[r²SCAN on HSE06 geometries] wurtzite GaN, Sb_{N}, charge +1, spin 1/2, about C1 symmetry, nucleus: Ga with 3 N at 1.89 to 1.91 Å and 1 Sb at 2.48 Å, 2.48 Å from the atom with the most spin: ⁶⁹Ga nuclear quadrupole coupling eQV_zz/h = 49.3 MHz, spin density integrated over the atom's Voronoi cell = 0.100 electrons